Simulation summary

* Sn3GeO8 (I-42m), at 15 GPa: DFT-PBEsol mean atomic volume 10.1 A^3/atom
* SnTi2PbO6 (P4/mmm), 4.5 GPa: DFT (r2SCAN) (remark: doubtful) average electron effective mass 0.69 m_0
* SbVP2Cl2 (P-6m2): DFT (LDA) (remark: doubtful) largest single-site spin moment (m_max) 0.000 μB
* BaAl2TiO6 (P4/mmm): MACE-MPA-0 (machine-learned potential) enthalpy of formation -2.66 eV atom⁻¹